Pb6SSe4Te (P3m1) (-2.4% biaxial strain in the (0001) plane) was studied in N12 (remark: doubtful: the gap is so narrow that the bands may be crossed or inverted), where its calculated smallest direct gap equals 0.376 eV.
Within HSE, Zn6Te5O (I222) is found to have a calculated smallest direct gap of 0.442 eV.
Ca₄Mg₄Si₃Ge (I4mm, No. 107) (+1.5% biaxial strain in the (001) plane, other dimensions held) was studied in mBJ, where its calculated smallest direct gap equals 0.332 eV.
Within PBE0, C₂₆H₃₄N₄ (P1̄, No. 2) (at 2 GPa) is found to have a calculated smallest direct gap of 2.916 eV.
rock-salt BaS (+2.4% biaxial strain in the (111) plane, other dimensions held) was studied in GW (G0W0@HSE06), where its calculated smallest direct gap equals 4.116 eV. When unstrained BaS (NaCl structure, Fm-3m) is measured, the smallest direct gap is 3.94 eV (2 K, at X).
PbHg2ZnS4 (R3m) was studied in rev-vdW-DF2+U, where its calculated smallest direct gap equals 0.392 eV.
C₄H₈N₂S₂ (C2/c, No. 15) was studied in HSE, where its calculated smallest direct gap equals 5.173 eV.
Within HSE, Ba₂N₆BrF (Pm, No. 6) is found to have a calculated smallest direct gap of 5.295 eV.
RbCdCl₂Br (P4/mmm, No. 123) was studied in HSE, where its calculated smallest direct gap equals 3.239 eV, its shear modulus (Hill average) equals 13.59 GPa, its Young's modulus (Hill average) equals 35.56 GPa, its elastic constant C11 equals 57.18 GPa, its elastic constant C12 equals 20.17 GPa and its elastic constant C13 equals 17.71 GPa.
PN2F5 (P1) was studied in DD-RSH-CAM, where its calculated smallest direct gap equals 15.52 eV.
SrSbO3 (C2/m) was studied in HSE, where its calculated smallest direct gap equals 2.719 eV and its median energy of the optical transitions equals 7.295 eV.
Within HSE, Sn₂GeS₆ (R3̄, No. 148) is found to have a calculated smallest direct gap of 2.205 eV.
Within WC, Sr₂CaB₆O₁₂ (R3̄, No. 148) (on the lattice of Ba2CaB6O12) is found to have a calculated smallest direct gap of 5.207 eV.
BeCd₄Te₅ (I4̄, No. 82) was studied in v2-sregTM, where its calculated smallest direct gap equals 1.540 eV.
InGa₃AsPSb₂ (I2₁2₁2₁, No. 24) was studied in r2SCAN+rVV10, where its calculated smallest direct gap equals 0.256 eV.
Within TM, Ba2Sr2Se3Te (I4/mmm) (at 8 GPa) is found to have a calculated smallest direct gap of 1.453 eV.
CS₂ (P4₂/mnm, No. 136) was studied in evGW0@r2SCAN, where its calculated smallest direct gap equals 6.418 eV.
Hf₂ZrSe₄Te₂ (C2/m, No. 12) was studied in HSE12, where its calculated smallest direct gap equals 0.935 eV.
Within HSE, MgHg₇S₄Se₄ (P3m1, No. 156) (-1.2% biaxial strain in the (11-20) plane) is found to have a calculated smallest direct gap of 0.201 eV.
Within HSE, SiGe₇ (P4̄m2, No. 115) (+3% uniaxial strain along [001], other dimensions held) is found to have a calculated smallest direct gap of 0.702 eV.
Sr₂ScAuO₆ (Fm3̄m, No. 225) (at 6 GPa) was studied in GGA-PBEsol, where its calculated smallest direct gap equals 1.757 eV.
Ga₆AlPSb₆ (Imm2, No. 44) was studied in optB86b-vdW (remark: doubtful: the gap is so narrow that the bands may be crossed or inverted), where its calculated smallest direct gap equals 0.151 eV.
SnBrI (Pnma, No. 62) (+1% biaxial strain in the (001) plane) was studied in DD-PBE0, where its calculated smallest direct gap equals 3.215 eV.
Ti₄PdPtNi₂Si₄ (Pm, No. 6) was studied in r²SCAN, where its calculated smallest direct gap equals 0.862 eV.
LaY2Sc3O9 (Cm) was studied in PBE0, where its calculated smallest direct gap equals 5.770 eV.
In₃GaTeS₃ (Pm, No. 6) was studied in r2SCANh, where its calculated smallest direct gap equals 2.088 eV.
Within HSE, CaH₂F₄ (Fddd, No. 70) is found to have a calculated smallest direct gap of 9.997 eV, a shear modulus (Hill average) of 23.95 GPa, a Young's modulus (Hill average) of 63.15 GPa, a Poisson's ratio (Hill average) of 0.318, a longitudinal speed of sound in a polycrystal of 5.889 km/s and a transverse speed of sound in a polycrystal of 3.041 km/s.
Within HSE, Mg3Cd2ZnTe6 (P-4m2) is found to have a calculated smallest direct gap of 2.334 eV and a hole mass (harmonic mean over directions) of 0.331 m_e.
InAlS₃ (P6₃/mmc, No. 194) was studied in r²SCAN, where its calculated smallest direct gap equals 1.829 eV.
delafossite CuAlO₂ (R3̄m, No. 166) (+2% uniaxial strain along [0001], other dimensions held) was studied in r2SCAN0, where its calculated smallest direct gap equals 5.000 eV.
Within DFT-LDA, Ba4Ca2SnGeTe8 (C2/m) (+3% shear strain between [001] and [010]) is found to have a calculated smallest direct gap of 1.594 eV.
Within GGA-PBEsol, LiMgBN2 (I-4m2) is found to have a calculated smallest direct gap of 3.447 eV.